DFT results

When a neutral O self-interstitial in Mg<sub>4</sub>TiSiO<sub>8</sub> (C2/m, monoclinic) (28-atom supercell, elemental reference states) is calculated with PBEsol, the energy of formation is 0.98 eV. When a Hf substitutional on Ti (next to 1 Ti, 12 V and 3 Zr) in ordered Zr<sub>0.25</sub>Ti<sub>0.75</sub>V<sub>2</sub> (P3m1, trigonal) (substituted fraction x = 1/9) is calculated with HSE06, the near-Fermi-level density of states (DOS, window half-width ≈ 0.4 eV) is 1.100 states/eV per atom. We ran LDA on an ordered AlP<sub>0.2</sub>As<sub>0.2</sub>Sb<sub>0.6</sub>(010) slab (Imm2, orthorhombic) (d<sub>slab</sub> = 4.2 Å) and found that its ionization potential is 5.11 eV. When TaVSe5 (Pmn21) is calculated with vdW-DF3-opt2 (remark: doubtful: it includes the strain energy of another functional's geometry), the ΔH<sub>f</sub> is -0.33 eV atom⁻¹. We ran PBEsol+DMFT on NiAu<sub>4</sub>Ag (P4/mmm, tetragonal) and found that its highest long-lived on-site d-electron moment in the paramagnetic (PM) phase is 0.379 μB, its max. d-shell μ<sub>inst</sub> is 1.006 μB and its quasi-particle mass in units of the bare band mass is 1.743. When InAl2Ga2P3As2 (Cm) is calculated with HSE06, the ΔH<sub>f</sub> is -0.53 eV atom⁻¹. When Pd4Bi3 (I4/mmm) is calculated with HSE06, the near-Fermi-level density of states (DOS, window half-width ≈ 0.4 eV) is 0.285 states/eV per atom. We ran SevenNet-0 (machine-learned potential) on an As substitutional on Nb in tetragonal lanthanum niobate (substituted fraction x = 1/10) and found that its substitutional energy is 4.38 eV. We ran r2SCAN+D3(BJ) on a neutral Se interstitial in Ta2W2S3Se5 (Pm) (24-atom cell, from the pure elements) (remark: doubtful: the cells may differ in a second way, such as a distortion that only some of them made, so their differences needn't come from the stated change) and found that its energy of formation is 2.11 eV. We ran PBEsol on a Ge substitutional on Ga in Sr<sub>3</sub>Ir<sub>4</sub>Ga<sub>4</sub> (I-42m, tetragonal) (substituted fraction x = 1/12) and found that its substitutional energy is -0.29 eV. We ran r2SCAN on Ti<sub>3</sub>Mo<sub>13</sub> (Amm2, orthorhombic) and found that its lattice constant a is 6.301 angstrom, its b-axis length is 8.889 angstrom and its c-axis lattice parameter is 8.925 angstrom. When a neutral vacancy on the Mg sublattice in Cs<sub>2</sub>MgI<sub>4</sub> (I4/mmm, tetragonal) (35-atom supercell, elemental reference states) is calculated with HSE06 (remark: doubtful: it includes the strain energy of another functional's geometry), the energy of formation is 5.46 eV. We ran r2SCAN on a P substitutional on S in Nb<sub>5</sub>S<sub>4</sub> (I4/m, tetragonal) (substituted fraction x = 1/12) and found that its lattice constant a is 9.660 angstrom, its c-axis lattice parameter is 3.348 angstrom, its average nearest-neighbor distance at the 6-coordinate dopant site is 2.573 angstrom and its change in average atomic volume is 0.374 %. We ran r2SCAN on K<sub>4</sub>AuCuP<sub>2</sub> (C2/m, monoclinic) and found that its electron band mass is 0.36 m0. When a W substitutional on Nb in Nb<sub>4</sub>O<sub>5</sub> (P4<sub>2</sub>/nmc, tetragonal) (substituted fraction x = 1/16) is calculated with HISS, the near-Fermi-level density of states (DOS, window half-width ≈ 0.4 eV) is 0.117 states/eV per atom. When a neutral vacancy on the Pt sublattice (site 1 of 5) in VPt<sub>14</sub>Zn (P4/mmm, tetragonal) (32-atom supercell, elemental reference states) is calculated with r2SCAN, the energy of formation is 0.55 eV. We ran vdW-DF3-opt1 on a two-dimensional (2D) nanosheet of Mg<sub>2</sub>SeI<sub>2</sub> and found that its ionization potential is 6.34 eV. We ran r2SCAN on a neutral vacancy on the P sublattice in SrAl<sub>2</sub>P<sub>2</sub> (P6<sub>3</sub>/mmc, hexagonal) (supercell of 40 atoms) and found that its average outward relaxation of the first-neighbor shell around the defect is -0.048 angstrom and its largest displacement of a host atom is 0.058 angstrom. When a Zr substitutional on Ta (site 3 of 3) in Ta<sub>5</sub>Mo<sub>3</sub> (C2/m, monoclinic) (substituted fraction x = 1/15) is calculated with r2SCAN, the near-Fermi-level density of states (DOS, window half-width ≈ 0.4 eV) is 0.817 states/eV per atom. We ran r2SCAN on a Zn substitutional on Al (site 2 of 3) in In<sub>2</sub>GaAl<sub>3</sub>As<sub>6</sub> (P1, triclinic) (substituted fraction x = 1/12) (remark: doubtful) and found that its substitutional energy is 1.19 eV. When the (100) surface of Na<sub>2</sub>UO<sub>4</sub> (sodium monouranate) (Pbam, orthorhombic) (d<sub>slab</sub> = 14.2 Å) is calculated with r2SCAN+D3(BJ)+SOC, the CBM depth below vacuum is 4.09 eV. We ran HSE06 on the (001) surface of InNbO4 (P2/c) (7.7 Å film) and found that its calculated electronic band gap is 4.19 eV. We ran HISS on a La<sub>6</sub>GeTe<sub>3</sub>S<sub>2</sub>(010) slab (C2/m, monoclinic) (d<sub>slab</sub> = 19.3 Å) and found that its calculated electronic band gap is 0.00 eV. When CeOsSi<sub>3</sub> (I4mm, tetragonal) is calculated with HSE06, the near-Fermi-level density of states (DOS, window half-width ≈ 0.2 eV) is 0.330 states/eV per atom.